Calculated properties

compound	system	functional	remark	result
single Ru adatom on Ru(0001) with a 3:1 Ru:Pb mixed surface layer	-	PBEsol	not checked against measurements; the adatom is metastable, as it's lower once it enters or rearranges the surface; the added element's arrangement is assumed	hopping diffusion barrier in the easiest direction 1.149 eV; barrier for exchange with a surface atom 1.393 eV
non-crystalline Al2O3 carrying 7.2 fluorine atoms per nm² of surface	surface Al atom (bonded to F and 3 O, and to N of the adsorbate; 1.5 Å below the adsorbate-free surface's top heavy atom) beside intact adsorbed SiMe3(NMe2), adsorption density 0.90 nm⁻²	HSE06 ΔSCF on r2SCAN+rVV10 geometries	its lab check passed, but had no case like this; one small patch, and a learned potential made the glass; the surface is metastable, as it has a lower form; its calibration, in a metal, may not carry over; a bond of the surface opens	core-level Al 2p3/2 binding energy (from the vacuum level of the adsorbate-free surface, calibrated to one measured line) 81.73 eV